rhombohedral ZnSnAs₂ (R3m)
functional: LDA
E_form: -0.06 eV atom⁻¹
observed: ZnSnAs2 (I-42d): formation enthalpy = -58.6 kJ/mol